Computed values

Task: estimate the r²SCAN+rVV10 result for TlIn3F6 (P4/mmm).
Answer: ΔHf -2.11 eV atom⁻¹

Task: estimate the r²SCAN+D4 result for trigonal HfTa2 (P-3m1).
Answer: ΔHf 0.09 eV atom⁻¹

Task: estimate the r²SCAN result for Bi3Pt3O11 (Pn-3).
Answer: ΔHf -0.99 eV atom⁻¹

Task: estimate the r²SCAN+rVV10 result for cubic Tl3TaSe4 (I-43m).
Answer: ΔHf -0.68 eV atom⁻¹

Task: estimate the r²SCAN result for cubic CaMgPd2 (Fm-3m).
Answer: ΔHf -0.62 eV atom⁻¹

Task: estimate the r²SCAN result for monoclinic HfTi2GeO8 (C2).
Answer: ΔHf -3.02 eV atom⁻¹

Q: What does HSE06 give for orthorhombic Cs2Hg2ZnSnSb4 (C222)?
A: The ΔHf is -0.28 eV atom⁻¹.

Q: What does r²SCAN+rVV10 give for BaPt4Si6P6 (R-3)?
A: The ΔHf is -0.76 eV atom⁻¹.

Q: What does r²SCAN give for orthorhombic HfWRe2N6 (Cmcm)?
A: The ΔHf is -0.77 eV atom⁻¹.

Q: What does r²SCANh give for Hf(CN2)F2 (P4/mmm)?
A: The ΔHf is -1.99 eV atom⁻¹.

Task: estimate the r²SCAN result for tetragonal Ti4NbC3N2 (I4/mmm).
Answer: ΔHf -1.31 eV atom⁻¹

Task: estimate the r²SCAN result for hexagonal Zr3Nb2Ir3 (P63/mcm).
Answer: ΔHf -0.76 eV atom⁻¹

Task: estimate the r²SCAN result for Mn6Fe7 (R-3m).
Answer: ΔHf 0.04 eV atom⁻¹

Q: What does r²SCAN give for rhombohedral CdAlGe3Si3AsS (R3m)?
A: The ΔHf is -0.26 eV atom⁻¹.

Q: What does HSE06 give for monoclinic Be2BPN4 (Pc)?
A: The ΔHf is -1.13 eV atom⁻¹.

Task: estimate the r²SCAN result for rhombohedral Fe6CoSn (R-3m).
Answer: ΔHf 0.00 eV atom⁻¹

Task: estimate the r²SCAN result for YCo2Si2 (C2/m).
Answer: ΔHf -0.62 eV atom⁻¹

Task: estimate the r²SCAN result for tetragonal NiBeSi (P4/nmm).
Answer: ΔHf -0.24 eV atom⁻¹

Task: estimate the r²SCAN result for orthorhombic Y3Ga2Ge2 (Immm).
Answer: ΔHf -0.88 eV atom⁻¹

Q: What does r²SCAN give for tetragonal BaAu2O4 (I41/a)?
A: The ΔHf is -1.21 eV atom⁻¹.

Q: What does r²SCAN give for orthorhombic Ca2Ni2Cd (Immm)?
A: The ΔHf is -0.17 eV atom⁻¹.

Q: What does r²SCAN give for Ruddlesden–Popper Sr3Ti2O7 (I4/mmm)?
A: The ΔHf is -3.40 eV atom⁻¹.

Q: What does LDA give for Mg2RhIrIn2 (P42/nnm)?
A: The ΔHf is -0.40 eV atom⁻¹.

Task: estimate the r²SCAN result for TaCrNiB2 (Imm2).
Answer: ΔHf -0.51 eV atom⁻¹

Task: estimate the r²SCAN+rVV10 result for trigonal Be2(NH3)B4N4F4 (P3).
Answer: ΔHf -1.88 eV atom⁻¹

Q: What does r²SCAN+U give for Sr2NbVO6 (I4/m)?
A: The ΔHf is -3.18 eV atom⁻¹.

Q: What does r²SCAN give for tetragonal NaCaN4 (I41/amd)?
A: The ΔHf is -0.35 eV atom⁻¹.

Q: What does r²SCANh give for cubic double perovskite Ba2YNbO6?
A: The ΔHf is -3.41 eV atom⁻¹.

Q: What does r²SCAN give for monoclinic Zn2Si2As3P (C2)?
A: The ΔHf is -0.31 eV atom⁻¹.

Task: estimate the PBE0 result for orthorhombic HfSnO4 (Pmc21).
Answer: ΔHf -2.54 eV atom⁻¹

Q: What does rev-vdW-DF2 give for monoclinic Sc2Te3 (P2/m)?
A: The ΔHf is -1.23 eV atom⁻¹.

Q: What does r²SCAN give for monoclinic Hf2Ta2O9 (C2/c)?
A: The ΔHf is -3.40 eV atom⁻¹.